Calculations on the reaction Ru(cod)(CO)3(g) + 8 O2(g) → Ru(s) + 8 CO2(g) + 3 CO(g) + 6 H2(g) (cod: 1,5-cyclooctadiene) with CCSD(T) with measured sublimation enthalpies yield a ΔH(298 K) of reaction of -32.28 eV.
With ωB97M(2) with measured sublimation enthalpies, we obtain for the reaction 3 MoO2F2(g) + 2 CH3CH2I(g) → Mo(s) + 2 MoOF3(g) + 4 CO(g) + 5 H2(g) + 2 I(g) (remark: the same calculation in ωB97M-V missed its lab check) a ΔH(298 K) of reaction of 9.02 eV.
Calculations on MoO<sub>2</sub>Br<sub>2</sub>(g) + 3 SiH<sub>4</sub>(g) → MoSi<sub>2</sub>(s) + SiBr<sub>2</sub>(g) + 4 H<sub>2</sub>(g) + 2 H<sub>2</sub>O(g) with ωB97M(2) with measured sublimation enthalpies and rev-vdW-DF2's formation energy of the solid (remark: the same calculation in ωB97M-V missed its lab check) yield a ΔH(298 K) of reaction of -1.84 eV.
Calculations on the reaction Ir(CH2CHCHCH2)Cp(g) + 18 HCOOH(g) → Ir(s) + 27 CO(g) + 29/2 H2(g) + 9 H2O(g) with ωB97M-V with measured sublimation enthalpies (remark: this method missed its lab check) yield a ΔH(298 K) of reaction of 15.79 eV.
Calculations on the reaction Rh(acac)(cod)(g) + 63/2 O3(g) → Rh(s) + 11 CO2(g) + 2 CO(g) + 63/2 O2(g) + 19/2 H2O(g) (acac: acetylacetonate, cod: 1,5-cyclooctadiene) with ωB97M-V with measured sublimation enthalpies (remark: this method missed its lab check) yield a ΔH(298 K) of reaction of -126.49 eV.
Calculations on the reaction 2 Ru(chd)(CO)3(g) + 6 SiH3Cl(g) → Ru2Si3(s) + 2 chd(g) + 3 SiCl2(g) + 6 CO(g) + 9 H2(g) (chd: 1,3-cyclohexadiene) with CCSD(T) with measured sublimation enthalpies and rev-vdW-DF2's formation energy of the solid yield a ΔH(298 K) of reaction of 4.14 eV.
With CCSD(T) with measured sublimation enthalpies and rev-vdW-DF2's formation energy of the solid, we obtain for the overall reaction PtCl₂(CO)₂(g) + 4 SiH₃Cl(g) = PtSi(s) + 3 SiCl₂(g) + 2 CO(g) + 6 H₂(g) a ΔH(298 K) of reaction of 1.52 eV.
Calculations on the reaction IrH(PF3)4(g) + 5/2 [Al(N(CH3)2)3]2(g) → IrAl(s) + 4 AlF3(g) + 15 CH3NCH2(g) + 2 H2(g) + 4 PH3(g) with ωB97M-V with measured sublimation enthalpies and rev-vdW-DF2's formation energy of the solid (remark: this method missed its lab check) yield a ΔH(298 K) of reaction of 17.71 eV.